Computed values

Hf2ZrIrAu2Al3 [Amm2] was studied in DFT-r2SCAN, where its a-axis length equals 4.106 Å, its lattice constant b equals 11.69 Å and its cell length c equals 6.706 Å.

Within DFT-HSE06, a (100) thin film of Nb2Au (about 8 Å thick, with tantalum in place of the outermost niobium) is found to have a DOS within ~0.2 eV of E_F of 0.488 states/eV per atom.

Neutral Mg(P) in a sheet of CaMgP2Se6 (30-site supercell) was studied in DFT-r2SCAN (remark: doubtful: the moment doesn't fit the electron count, so bands are partly filled on this k-mesh), where its total spin magnetic moment of the cell equals 2 Bohr magnetons and its highest spin moment of any atom equals 0.147 Bohr magnetons.

CoTa2Se6 [C2/m] was studied in rev-vdW-DF2, where its atomic volume equals 21.5 Å³ per atom.

Within DFT (LDA), the (010) surface of RuIrO4 [Cmmm] (6.3 Å film) is found to have a workfunction of 6.17 eV.

Within PBEsol0, neutral Va(S) (next to 4 Zn) in CdZn2S2Se [P6_3mc] (48-site supercell) is found to have a theoretical largest energy gap near the Fermi level of 2.565 eV and a theoretical HOMO-LUMO energy gap ΔE_HL of 2.565 eV.

La3BiO3 [C2/m] was studied in DFT-PBEsol (remark: doubtful), where its low-frequency dielectric constant equals 30.5.

the (11-20) CdHg2Zn2S5 surface [R3m] (slab thickness = 8.0 Å) was studied in DFT-PBEsol, where its specific surface energy equals 0.29 J/m^2.

Within r2SCAN+D3(BJ)-ATM, neutral Tc(Li) in LiTcF6 [Fm-3m] (pure-element reservoirs, 32-atom supercell) is found to have an E_form of 3.78 eV.

Within AK13, Cd(Zn) in Cu2ZnO4 [I4_1/amd] (1 of 4 replaced) (remark: not the ground state) is found to have a total spin magnetic moment of the cell of 16 Bohr magnetons and a highest spin moment of any atom of 0.917 Bohr magnetons.

TiRh2Al3 [P4/mmm] was studied in DFT-PBEsol (remark: without LO-TO splitting), where its highest-frequency Γ mode without LO–TO splitting equals 397 cm-1.

Within DFT-r2SCAN, Se(S) in La6SbTe3S2 [C2/m] (1 of 6 replaced) is found to have a substitution energy of 0.28 eV.

Sc3In5 [Cmmm] was studied in DFT-HSE06, where its DOS within ~0.4 eV of E_F equals 0.458 states/eV per atom.

W5MoAl2 [P-4m2] was studied in DFT-HSE06, where its atomic volume equals 15.2 Å³ per atom.

Within PBEsol+DMFT, MnAg3Pt5 [Imm2] is found to have a largest paramagnetic-state d-shell local moment at long times of 3.998 Bohr magnetons and a maximum short-time (τ = 0) d-shell moment of 4.091 Bohr magnetons.

Within DFT-r2SCAN, Sr(Ca) in CaMg3 [P6_3/mmc] (1 of 12 replaced) is found to have a DOS within ~0.4 eV of E_F of 0.554 states/eV per atom.